| crystal | symmetry | system | method | surface energy γ [J m⁻²] |
|---|---|---|---|---|
| CsCl-type RhZn | - | (2 1 0) surface plane | r2SCAN | 2.10 |
| BaAgSb | P6$_3$/mmc, No. 194 | (0001) surface plane | r2SCAN | 0.74 |
| NaHf4Rh3Au2 | P4/mmm | (001) surface | r2SCAN | 0.62 |
| LiLa2Ir | Fm-3m | (100) surface, another cut | PBE | 0.74 |